First-principles data

yttrium scandium niobium oxide (YScNb₂O₈) (space group No. 82) / LDA (remark: doubtful: it includes the strain energy of another functional's geometry) / mixing enthalpy with respect to I41/a YNbO₄ and I41/a ScNbO₄: 13.18 meV atom⁻¹